Calculated properties

DFT-PBE predicts that trigonal Cu2WTiS4 in P3m1 (under an applied pressure of 1 GPa) has a density of states within about 0.2 eV of the Fermi level of 0.533 states/eV per atom.
optB88-vdW predicts that rhombohedral ScSbSe2Te in R3m has a volume of 28.4 Å³/atom.
GW (G₀W₀@PBE) predicts that zinc-blende GeC (under biaxial strain of -2% in the (001) plane) has a theoretical smallest direct gap of 4.373 eV.
DFT-PBE gives orthorhombic AsNbO4 in Pna21 a theoretical band gap of 2.83 eV.
DFT-PBEsol gives tetragonal InNa3 in I4/mmm (under an applied pressure of 4 GPa) a volume of 23.9 Å³/atom.
BLYP gives Cs2MnSnTe4 in Fddd an electron effective mass of 0.31 m_e.
PET-OMat-S (machine-learned potential) gives half-Heusler PtMnSb a lowest optical phonon at the zone centre (negative if imaginary) of 161.0 cm⁻¹.
MACE-MPA-0 (machine-learned potential) predicts that NiNbMo2 in Fm-3m has a bulk modulus of 231 GPa.